When Cu on the Ti site (CuTi) in tetragonal strontium titanium trioxide (charge -2, spin 1/2, about C1 symmetry, nucleus: Cu with 6 O at 1.98 to 2.11 Å, part of the defect and with the most spin) is calculated with PBEsol on HSE06 geometries (remark: transition-metal guests' couplings missed their lab check; some of the distortion may be the host's own; the orbital term is left out, and may be large), the axial ⁶³Cu hyperfine coupling b (A∥ = a + 2b) is 226 MHz.
When a N–Cu defect pair (N_{O}–Cu_{i}) in α-quartz silicon(IV) oxide (P3_221) (charge +2, spin 1, about C1 symmetry, nucleus: Cu with 1 N at 1.85 Å and 2 O at 1.91 to 2.21 Å, part of the defect, 1.85 Å from the atom with the most spin) is calculated with r2SCAN on HSE06 geometries (remark: transition-metal guests' couplings missed their lab check; the orbital term is left out, and may be large), the axial ⁶³Cu hyperfine coupling b (A∥ = a + 2b) is 123 MHz.
We ran r2SCAN on HSE06 geometries on Cu on the Si site (CuSi) in Si2N2O (disilicon dinitride oxide) (Cmc2_1) (charge -2, spin 1/2, about C1 symmetry, nucleus: Cu with 1 O at 1.85 Å and 3 N at 1.89 to 2.02 Å, part of the defect and with the most spin) (remark: transition-metal guests' couplings missed their lab check; the orbital term is left out, and may be large) and found that its axial ⁶³Cu hyperfine coupling b (A∥ = a + 2b) is 212 MHz.
We ran DD-PBE0 on HSE06 geometries on Cu on the Ti site (CuTi) in rutile titanium(IV) oxide (P4_2/mnm) (charge 0, spin 3/2, about C1 symmetry, nucleus: Cu with 6 O at 1.96 to 1.99 Å, part of the defect and with the most spin) (remark: transition-metal guests' couplings missed their lab check; a lower, rearranged state exists; the orbital term is left out, and may be large) and found that its axial ⁶³Cu hyperfine coupling b (A∥ = a + 2b) is -9.07 MHz.